According to rev-vdW-DF2, Al4InSb5(100) surface [I-4m2, no. 119] (6.6 Å film) (remark: doubtful: it includes the strain energy of another functional's geometry) has an E_surf of 0.67 J/m2.